First-principles data

ordered CsBa0.25Sr0.75As0.5Sb0.5 (Fmm2, #42) by HSE06 (remark: doubtful: it includes the strain energy of another functional's geometry) => excess enthalpy over a mechanical mixture of P4mm Cs2Sr2AsSb and P4mm Cs2Ba2AsSb 3.200 meV per atom